formula & symmetry & case & theory & remark & result \\
\hline
β-B2O3 & Cmc21 & - & an optimally tuned hybrid (PBE-based) & - & calculated optimally tuned hybrid-functional separation between the lowest direct gap and the fundamental gap 0.22 eV; optimally tuned short-range exact-exchange fraction 37.9 %; Wannier spread Ω of the orbital used for tuning 0.77 Å² \\
monoclinic ReCd$_{31}$O$_{16}$Te$_{16}$ & C2 & - & r2SCAN & - & average volume per atom 24 Å3/atom \\
orthorhombic Al$_{10}$Pd$_2$La & Fmmm & Be$_{i}$ & r2SCAN & sensitive to the k-mesh & interstitial beryllium binding energy -1.39 eV \\
monoclinic Sc$_{11}$Bi$_{12}$LuO$_{48}$ & C2 & - & r²SCANh & - & calculated band-gap energy 2.5 eV \\